| Compound | System | Method | Remark | Result |
|---|---|---|---|---|
| Si | N_i defect, charge 0, spin 1/2, about Cs symmetry, nucleus: Si with 4 Si at 2.33 to 2.36 Å, 3.72 Å from the atom with the most spin, mean of 2 alike | PBEsol on HSE06 geometries | - | spin-up minus spin-down electron count in the atom's Voronoi cell 0.029 electrons |
| low-density a-InGaZnO4 (ρ = 5.53 g/cm³) | In atom (bonded to 6 O at 2.07 to 2.49 Å), defect-free, quenched sample 2 | LAK on r2SCAN geometries | such values missed their lab check, which had only other elements; a learned potential made the glass | ¹¹⁵In nuclear quadrupole coupling constant (C_Q) -201 MHz |
| clean (100) surface of TiN | MoO2Cl2 adsorbed on a full inhibitor layer of diethyl sulfide (bound by Et2S → C2H5S* + C2H5*; 2.2 per nm²), less one molecule per cell,, 1.78 nm² cell | transition-state theory on optB88-vdW//r2SCAN+rVV10 | not checked against measurements; with estimated vibrations | Arrhenius parameter Ea of molecular desorption at 400 °C 3.96 eV; log10 of the rate coefficient for molecular desorption in s⁻¹ at 250 °C -19.1; log10 of the rate coefficient for molecular desorption in s⁻¹ at 400 °C -10.5; log10 of the rate coefficient for molecular desorption in s⁻¹ at 550 °C -5.1 |
| orthorhombic Pca2₁ HfO2 | (101) film at +2% biaxial strain, single domain, axis 1 the long one and 3 along the polarization as counted from fluorite | DFT (LDA) | not checked against measurements | d33,f (clamped film, out-of-plane) -2.06 pm/V |